* amorphous InGaZnO₄ generated with a cooling rate of 3 K/ps, Ga atom (bonded to 5 O; 2.92 Å from the defect) at an O vacancy holding one H (charge -1; as H on metal; the missing O was bonded to 3 In; nearest metals In at 1.6 Å, In at 2.1 Å, In at 2.2 Å, Ga at 2.9 Å and Ga at 3.5 Å): r2SCAN meta-GGA (remark: not checked against measurements; a learned potential made the glass; metals trap two of the electrons, and in HSE06 such forms are almost never as stable as charge +1; without the cell's charged background, about 0.2 eV higher per unit of positive charge; with the core hole its sign may differ) initial-state Ga 1s binding-energy shift (relative to its element's mean in the defect-free film) 0.06 eV, initial-state Ga 1s binding-energy shift (relative to the same atom without the defect) 0.17 eV